GGA-PBEsol predicts that a thin (001)-oriented layer of magnesium manganese germanide MgMnGe (about 13 Å thick, with Ga for the outermost Mg) has an E_vac − E_F of 4.83 eV.
revPBE predicts that a (0001)-oriented surface of ω-Hf (10.1 Å film) has an E_vac − E_F of 3.11 eV. Measurements on Hf (P63/mmc) find a work function of 3.65 eV (value at 0 K, vacuum thermionic emission).
GGA-PBEsol predicts that the (11-20) surface of BGaAlSb3 (P3m1) (6.2 Å film) has an E_vac − E_F of 4.46 eV.
GGA-PBEsol predicts that a (010)-oriented surface of titanium niobium sulfide TiNbS4 (Cmmm) (8.4 Å film) has an E_vac − E_F of 5.24 eV.
GGA-PBEsol gives the (010) surface of W2Mo (Fmmm) (6.7 Å film) an E_vac − E_F of 4.92 eV.
PBE+D3(BJ) predicts that a (100)-oriented surface of Ga2BAsSb2 (Imm2) (5.9 Å film) has an E_vac − E_F of 4.68 eV.
GGA-PBE gives a (11-20)-oriented surface of intermetallic PtPd2Bi3 (R-3c) (7.4 Å film) an E_vac − E_F of 4.29 eV.
r2SCAN+rVV10 gives the (110) surface of Ti4AgCu (P4/mmm) (8.2 Å film) an E_vac − E_F of 4.10 eV.